DFT (LDA) predicts that InVSe4 (Cmmm) (at 5 GPa) has a density of states within about 0.2 eV of the Fermi level of 0.639 states/eV per atom, a spin polarisation near the Fermi level of 44.48 % and a largest spin moment on one atom of 0.658 μB.

DFT-PBE predicts that Fe<sub>2</sub>Pd<sub>7</sub>Cu<sub>19</sub> (P4mm, no. 99) has a largest spin moment on one atom of 2.890 μB.